First-principles data

AlGaPt2Sr (space group I-4m2, tetragonal), (100) facet, 4.2 Å slab by r2SCAN -> surface energy per unit area 1.14 J/m²